DFT results

Crystal, Space group, Method, Total magnetic moment per atom [Bohr magnetons per atom]
V2MoCr2, R-3m, r2SCAN, 0.0
EuPdCuP2, I-4m2, r2SCAN, 1.4
iron orthotantalate, Pna21, r2SCAN+U, 0.0
InCrCl4, C2/c, r2SCAN+U+rVV10, 0.5
YPuO5, C2/c, r2SCAN+U, 0.0
Sr2EuSe3, P-3m1, r2SCAN+rVV10, 1.2
ScRh2Cu, P4/mmm, r2SCAN, 0.1
Mn3B, I-4, r2SCAN, 0.0
Ca2RhN2, I4/mmm, r2SCAN, 0.0
Mn4SbSe8, R-3m, r2SCAN, 1.2
Ba4YPd3O12, R-3m, r2SCAN, 0.0
La4CoSn8, Pmm2, r2SCAN, 0.0
Na4Np3VS8, R-3m, r2SCAN, 0.5
Co2NiPt, Pmm2, r2SCAN, 1.3
CoNiAl2, P4/mmm, r2SCAN, 0.2
TlW(PO4)2, P-1, r2SCAN+U, 0.1